Simulation summary

hydroxyl-covered monoclinic ZrO2(-111) with a bridging OH density of 4.5 × 10¹⁴ cm⁻², surface Zr atom (bonded to 6 O, and to F of the adsorbate; 1.6 Å below the adsorbate-free surface's top heavy atom) beside intact adsorbed octafluorocyclobutane, adsorbed at an areal density of 0.75/nm² by HSE06 ΔSCF on r²SCAN+rVV10 geometries (remark: its lab check passed, but had no case like this; its calibration, in a metal, may not carry over; less sure for a transition metal in a compound) → Zr 3d5/2 BE (vs. E_vac of the adsorbate-free surface, one-point calibration to experiment) 185.90 eV